Calculated properties

[DFT-r2SCAN] Y3AgAu2 (space group P4/mmm, #123): EFG tensor eigenvalue Vzz for Au = -1.87 ×10²¹ V/m², ηQ(Au) = 0.00, absolute value of eQV_zz/h at the gold nucleus = 24.8 MHz, highest nuclear quadrupole resonance frequency of gold = 12.4 MHz
[DFT-r2SCAN] CaFe2O4-type BaGd2O4, point defect v(Gd)^{0}, Wyckoff position 4c at (0.08, 0.25, 0.39), Gd-rich limit: formation enthalpy = 12.26 eV
[r²SCAN+rVV10 with HSE06 band edges] LiBaAs (space group P-6m2, #187), point defect Ba(i) (remark: further charges may be stable): charge-state transition level (2+/+) referenced to the VBM = 0.73 eV, charge-state transition level (2+/+) under the CBM = 0.50 eV, charge-state transition level (+/0) referenced to the VBM = 1.02 eV, charge-state transition level (+/0) under the CBM = 0.20 eV
[r²SCAN+rVV10 with HSE06 band edges] IrTe2 contact to 1L antimonene (remark: this method failed a lab check: a barrier's change between two contacts, against spectra): hole barrier height = 0.539 eV
[r²SCAN with hybrid band edges] a-Nb2Si2O9/InGaSb2 stack (remark: a learned potential made the glass; this method failed its lab check): electron barrier height = 1.816 eV
[DFT-r2SCAN] ScIr2Ga (space group P4/mmm, #123): EFG tensor eigenvalue Vzz for Ir = 19.5 ×10²¹ V/m², ηQ(Ir) = 0.33
[DFT-r2SCAN] KPt2S3 (space group R-3m): root-mean-square displacement of K along one axis at 298 K = 0.182 Å, root-mean-square displacement of Pt along one axis at 298 K = 0.102 Å, root-mean-square displacement of S along one axis at 298 K = 0.111 Å
[DFT-r2SCAN] IrSe2 (space group Pnma): EFG tensor eigenvalue Vzz for Ir = 11.3 ×10²¹ V/m², ηQ(Ir) = 0.68, absolute value of eQV_zz/h at the iridium nucleus = 222 MHz, highest nuclear quadrupole resonance frequency of iridium = 120 MHz
[DFT-r2SCAN] TiAgAu2 (space group P4/mmm, #123), Mössbauer hyperfine parameters of 197Au: quadrupole splitting ΔEQ of Au = -0.41 mm/s, EFG tensor eigenvalue Vzz for Au = -3.89 ×10²¹ V/m², ηQ(Au) = 0.00
[DFT-r2SCAN] alpha-quartz SiO2 (space group P3221), Al on Si's site next to C on O's site (remark: Al_Si–C_O(0) is lower with its parts further apart): binding energy Eb for Al(Si)^{-} + C(O)^{+} → (Al(Si)–C(O))^{0} (positive if bound) = 1.52 eV
[DFT-HSE06] HgGa4As4Se (space group R3m, #160), point defect F(Se): charge-state transition level (+/−) referenced to the VBM = 0.77 eV, charge-state transition level (+/−) under the CBM = 0.21 eV
[GW (G₀W₀@HSE06)] CuIn2AsS2 (space group I-4m2, #119): calculated Eg = 0.77 eV